{"compound": "WCl₅ adsorbed on a free-standing hexagonal BN monolayer", "system": "coverage 0.74 per nm², intact", "method": "r²SCAN+rVV10", "substrate deformation energy E_def,sub [eV]": 0.01, "adsorbate strain energy (distortion/interaction analysis) [eV]": 0.11, "interaction term of the adsorption energy, with adsorbate and surface in their deformed geometries [eV]": -0.57, "adsorption energy contribution from nonlocal vdW correlation [eV]": -0.37, "change in zero-point energy upon adsorption [eV]": 0.02, "largest harmonic wavenumber of the adsorbed species [1/cm]": 445}
{"compound": "HCl on bare (11-20)-oriented 4H-SiC", "system": "coverage 0.93 per nm², intact", "method": "r²SCAN+rVV10", "remark": "at best metastable, as a reacted form is lower in r2SCAN+rVV10", "substrate deformation energy E_def,sub [eV]": 0.05, "adsorbate strain energy (distortion/interaction analysis) [eV]": 0.00, "interaction term of the adsorption energy, with adsorbate and surface in their deformed geometries [eV]": -0.56, "adsorption energy contribution from nonlocal vdW correlation [eV]": -0.16, "change in zero-point energy upon adsorption [eV]": 0.05, "largest harmonic wavenumber of the adsorbed species [1/cm]": 2817}
{"compound": "MoCl5 adsorbed on bare Cu2O(111)", "system": "coverage 0.81 per nm², intact", "method": "r²SCAN+rVV10", "remark": "partly dissociated, with a bond stretched by over 18%; the gap nearly closes, so it's sensitive to the cell and method; distant slab atoms move, so it may depend on the cell's size; the surface is metastable, as it has a lower form; at best metastable, as a reacted form is lower in r2SCAN+rVV10", "substrate deformation energy E_def,sub [eV]": 1.20, "adsorbate strain energy (distortion/interaction analysis) [eV]": 2.74, "interaction term of the adsorption energy, with adsorbate and surface in their deformed geometries [eV]": -8.71, "adsorption energy contribution from nonlocal vdW correlation [eV]": -0.64, "change in zero-point energy upon adsorption [eV]": 0.03, "largest harmonic wavenumber of the adsorbed species [1/cm]": 395}
{"compound": "EtSH adsorbed on GaN(0001), with OH on three in four of the top Ga atoms and H2O on the rest", "system": "coverage 0.95 per nm², intact", "method": "r²SCAN+rVV10", "remark": "the slab has an unscreened polarization field; the surface is metastable, as it has a lower form", "substrate deformation energy E_def,sub [eV]": 0.11, "adsorbate strain energy (distortion/interaction analysis) [eV]": 0.00, "interaction term of the adsorption energy, with adsorbate and surface in their deformed geometries [eV]": -0.64, "adsorption energy contribution from nonlocal vdW correlation [eV]": -0.24}
{"compound": "O₂/Ge(100)-p(2×2), clean surface with buckled dimers", "system": "coverage 0.78 per nm², intact", "method": "r²SCAN+rVV10", "remark": "at best metastable, as a reacted form is lower in r2SCAN+rVV10", "substrate deformation energy E_def,sub [eV]": 0.51, "adsorbate strain energy (distortion/interaction analysis) [eV]": 1.57, "interaction term of the adsorption energy, with adsorbate and surface in their deformed geometries [eV]": -3.76, "adsorption energy contribution from nonlocal vdW correlation [eV]": -0.12, "change in zero-point energy upon adsorption [eV]": 0.05, "largest harmonic wavenumber of the adsorbed species [1/cm]": 844}
{"compound": "BCl3 adsorbed on bare monoclinic HfO2(-111)", "system": "coverage 0.76 per nm², intact", "method": "r²SCAN+rVV10", "substrate deformation energy E_def,sub [eV]": 1.24, "adsorbate strain energy (distortion/interaction analysis) [eV]": 2.38, "interaction term of the adsorption energy, with adsorbate and surface in their deformed geometries [eV]": -6.57, "adsorption energy contribution from nonlocal vdW correlation [eV]": -0.43, "change in zero-point energy upon adsorption [eV]": 0.03, "largest harmonic wavenumber of the adsorbed species [1/cm]": 1189}
{"compound": "tBuCOOH adsorbed on TiN(111), with a full layer of O in the places of the next N, and H on one O in three", "system": "coverage 1.08 per nm², intact", "method": "r²SCAN+rVV10", "remark": "an idealized termination", "substrate deformation energy E_def,sub [eV]": 0.10, "adsorbate strain energy (distortion/interaction analysis) [eV]": 0.14, "interaction term of the adsorption energy, with adsorbate and surface in their deformed geometries [eV]": -1.37, "adsorption energy contribution from nonlocal vdW correlation [eV]": -0.41}
{"compound": "WF₆ adsorbed on the clean NiSi(010) surface, indexed in the Pnma setting with b shortest", "system": "coverage 0.89 per nm², intact", "method": "r²SCAN+rVV10", "remark": "partly dissociated, with a bond stretched by over 18%; the thin slab distorts; the surface is metastable, as it has a lower form; at best metastable, as a reacted form is lower in r2SCAN+rVV10", "substrate deformation energy E_def,sub [eV]": 0.16, "adsorbate strain energy (distortion/interaction analysis) [eV]": 3.70, "interaction term of the adsorption energy, with adsorbate and surface in their deformed geometries [eV]": -5.15, "adsorption energy contribution from nonlocal vdW correlation [eV]": -0.41}
{"compound": "atomic Br adsorbed on Si(100)-(2×1), with one Cl on each dimer atom", "system": "coverage 0.85 per nm²", "method": "r²SCAN+rVV10", "remark": "a bond of the surface opens", "substrate deformation energy E_def,sub [eV]": 2.13, "interaction term of the adsorption energy, with adsorbate and surface in their deformed geometries [eV]": -3.14, "adsorption energy contribution from nonlocal vdW correlation [eV]": -0.24, "change in zero-point energy upon adsorption [eV]": 0.02, "largest harmonic wavenumber of the adsorbed species [1/cm]": 437}
{"compound": "GaMe3 adsorbed on amorphous InGaZnO4 with 6.9 OH per nm²", "system": "coverage 0.86 per nm², intact", "method": "r²SCAN+rVV10", "remark": "one small patch, and a learned potential made the glass; the surface is metastable, as it has a lower form; at best metastable, as a reacted form is lower in r2SCAN+rVV10", "substrate deformation energy E_def,sub [eV]": 0.17, "adsorbate strain energy (distortion/interaction analysis) [eV]": 0.22, "interaction term of the adsorption energy, with adsorbate and surface in their deformed geometries [eV]": -1.70, "adsorption energy contribution from nonlocal vdW correlation [eV]": -0.30}
{"compound": "CF₄ adsorbed on hydroxylated bixbyite Y₂O₃(111) with 3.1 × 10¹⁴ bridging OH per cm²", "system": "coverage 0.52 per nm², intact", "method": "r²SCAN+rVV10", "substrate deformation energy E_def,sub [eV]": 0.00, "adsorbate strain energy (distortion/interaction analysis) [eV]": 0.00, "interaction term of the adsorption energy, with adsorbate and surface in their deformed geometries [eV]": -0.40, "adsorption energy contribution from nonlocal vdW correlation [eV]": -0.23, "change in zero-point energy upon adsorption [eV]": 0.02, "largest harmonic wavenumber of the adsorbed species [1/cm]": 1265}
{"compound": "Ta(NtBu)(NEt2)3 adsorbed on bare MgO(100)", "system": "coverage 0.57 per nm², intact", "method": "r²SCAN+rVV10", "substrate deformation energy E_def,sub [eV]": 0.01, "adsorbate strain energy (distortion/interaction analysis) [eV]": 0.10, "interaction term of the adsorption energy, with adsorbate and surface in their deformed geometries [eV]": -1.23, "adsorption energy contribution from nonlocal vdW correlation [eV]": -0.84}
{"compound": "atomic H adsorbed on graphite(0001)", "system": "coverage 0.77 per nm²", "method": "r²SCAN+rVV10", "substrate deformation energy E_def,sub [eV]": 1.02, "interaction term of the adsorption energy, with adsorbate and surface in their deformed geometries [eV]": -1.86, "adsorption energy contribution from nonlocal vdW correlation [eV]": -0.03, "change in zero-point energy upon adsorption [eV]": 0.30, "largest harmonic wavenumber of the adsorbed species [1/cm]": 2625}
{"compound": "hexafluorobutadiene adsorbed on β-Si3N4(0001) with 6.0 F and 6.0 NH per nm²", "system": "coverage 0.67 per nm², intact", "method": "r²SCAN+rVV10", "substrate deformation energy E_def,sub [eV]": 0.01, "adsorbate strain energy (distortion/interaction analysis) [eV]": 0.02, "interaction term of the adsorption energy, with adsorbate and surface in their deformed geometries [eV]": -0.55, "adsorption energy contribution from nonlocal vdW correlation [eV]": -0.32}
{"compound": "MeSH adsorbed on bare Ir(111)", "system": "coverage 0.98 per nm², intact", "method": "r²SCAN+rVV10", "substrate deformation energy E_def,sub [eV]": 0.11, "adsorbate strain energy (distortion/interaction analysis) [eV]": 0.01, "interaction term of the adsorption energy, with adsorbate and surface in their deformed geometries [eV]": -1.73, "adsorption energy contribution from nonlocal vdW correlation [eV]": -0.35, "change in zero-point energy upon adsorption [eV]": 0.06, "largest harmonic wavenumber of the adsorbed species [1/cm]": 3133}
{"compound": "AlMe2(OiPr) adsorbed on bare Pt(111)", "system": "coverage 0.94 per nm², intact", "method": "r²SCAN+rVV10", "remark": "partly dissociated, with a bond stretched by over 18%", "substrate deformation energy E_def,sub [eV]": 0.45, "adsorbate strain energy (distortion/interaction analysis) [eV]": 4.30, "interaction term of the adsorption energy, with adsorbate and surface in their deformed geometries [eV]": -7.79, "adsorption energy contribution from nonlocal vdW correlation [eV]": -0.75}
{"compound": "Al(iBu)3 adsorbed on hydroxylated α-Al2O3(0001), with 15.3 bridging OH per nm²", "system": "coverage 0.73 per nm², intact", "method": "r²SCAN+rVV10", "substrate deformation energy E_def,sub [eV]": 0.43, "adsorbate strain energy (distortion/interaction analysis) [eV]": 0.93, "interaction term of the adsorption energy, with adsorbate and surface in their deformed geometries [eV]": -3.18, "adsorption energy contribution from nonlocal vdW correlation [eV]": -0.81}
{"compound": "HCOOH adsorbed on the clean m-ZrO₂(-111) surface", "system": "coverage 0.75 per nm², intact", "method": "r²SCAN+rVV10", "remark": "at best metastable, as a reacted form is lower in r2SCAN+rVV10", "substrate deformation energy E_def,sub [eV]": 1.17, "adsorbate strain energy (distortion/interaction analysis) [eV]": 2.34, "interaction term of the adsorption energy, with adsorbate and surface in their deformed geometries [eV]": -5.05, "adsorption energy contribution from nonlocal vdW correlation [eV]": -0.27, "change in zero-point energy upon adsorption [eV]": 0.09, "largest harmonic wavenumber of the adsorbed species [1/cm]": 3746}
{"compound": "NMe3 adsorbed on amorphous SiO2 with 4.1 OH per nm²", "system": "coverage 0.69 per nm², intact", "method": "r²SCAN+rVV10", "remark": "one small patch, and a learned potential made the glass; the surface is metastable, as it has a lower form; at best metastable, as a reacted form is lower in r2SCAN+rVV10", "substrate deformation energy E_def,sub [eV]": 0.41, "adsorbate strain energy (distortion/interaction analysis) [eV]": 0.02, "interaction term of the adsorption energy, with adsorbate and surface in their deformed geometries [eV]": -1.39, "adsorption energy contribution from nonlocal vdW correlation [eV]": -0.21}
{"compound": "dimethylaluminum chloride on clean InP(110)", "system": "coverage 0.68 per nm², intact", "method": "r²SCAN+rVV10", "substrate deformation energy E_def,sub [eV]": 0.29, "adsorbate strain energy (distortion/interaction analysis) [eV]": 0.78, "interaction term of the adsorption energy, with adsorbate and surface in their deformed geometries [eV]": -2.94, "adsorption energy contribution from nonlocal vdW correlation [eV]": -0.35}
{"compound": "SiMe2Cl2 adsorbed on bare Rh(111)", "system": "coverage 1.01 per nm², intact", "method": "r²SCAN+rVV10", "remark": "at best metastable, as a reacted form is lower in r2SCAN+rVV10", "substrate deformation energy E_def,sub [eV]": 0.05, "adsorbate strain energy (distortion/interaction analysis) [eV]": 0.02, "interaction term of the adsorption energy, with adsorbate and surface in their deformed geometries [eV]": -0.95, "adsorption energy contribution from nonlocal vdW correlation [eV]": -0.54}
{"compound": "W(NtBu)2(NMe2)2 adsorbed on hydroxylated anatase TiO2(001), with 4.7 terminal OH per nm²", "system": "coverage 0.39 per nm², intact", "method": "r²SCAN+rVV10", "remark": "the real surface's reconstruction is left out", "substrate deformation energy E_def,sub [eV]": 1.91, "adsorbate strain energy (distortion/interaction analysis) [eV]": 1.53, "interaction term of the adsorption energy, with adsorbate and surface in their deformed geometries [eV]": -5.27, "adsorption energy contribution from nonlocal vdW correlation [eV]": -1.17}
{"compound": "H2S adsorbed on hydroxylated hexagonal La2O3(0001), with 10.0 OH per nm²", "system": "coverage 0.83 per nm², intact", "method": "r²SCAN+rVV10", "remark": "one of several forms of this termination; the surface is metastable, as it has a lower form; at best metastable, as a reacted form is lower in r2SCAN+rVV10", "substrate deformation energy E_def,sub [eV]": 0.13, "adsorbate strain energy (distortion/interaction analysis) [eV]": 0.02, "interaction term of the adsorption energy, with adsorbate and surface in their deformed geometries [eV]": -0.69, "adsorption energy contribution from nonlocal vdW correlation [eV]": -0.19, "change in zero-point energy upon adsorption [eV]": 0.07, "largest harmonic wavenumber of the adsorbed species [1/cm]": 2427}
{"compound": "nitrogen adatom on the clean RuO₂ (110) surface", "system": "coverage 0.85 per nm²", "method": "r²SCAN+rVV10", "remark": "the slab's magnetism is unchecked; the slab's magnetism is probably much exaggerated; at best metastable, as a reacted form is lower in r2SCAN+rVV10", "substrate deformation energy E_def,sub [eV]": 1.28, "interaction term of the adsorption energy, with adsorbate and surface in their deformed geometries [eV]": -4.97, "adsorption energy contribution from nonlocal vdW correlation [eV]": -0.09, "change in zero-point energy upon adsorption [eV]": 0.09, "largest harmonic wavenumber of the adsorbed species [1/cm]": 1050}